Simulation summary

compound, symmetry, case, theory, ionization energy of the lowest-energy surface (HSE06) [eV], electron affinity χ calculated with HSE06 [eV]
LiBa2Mg2Al5N8, P-1, (01-1) surface, "HSE06, as a correction to r2SCAN", 2.92, -0.64